Simulation summary

r2SCAN molecular dynamics gives the recoil ejection of NH from the surface of β-Si3N4(0001) with 6.0 F and 6.0 NH per nm² (kick 50° from the outward normal at a random open azimuth to the group NH as a whole, which has 2 N-Si bonds to the surface and whose N lies 1.32 Å below the highest atom, 1.50 nm² cell at 0 K, one trajectory after a recoil of 11.63 eV) a greatest force pulling the NH back of 7.47 eV/Å, a rise of the NH at the greatest force of 0.62 Å, an angle of its flight from the normal (as the NH comes clear) of 23 degrees, a kinetic energy of its lateral motion (as the NH comes clear) of 0.22 eV, a kinetic energy of its rotation and vibration (as the NH comes clear) of 0.06 eV and a kinetic energy of the slab (as the NH comes clear) of 1.81 eV.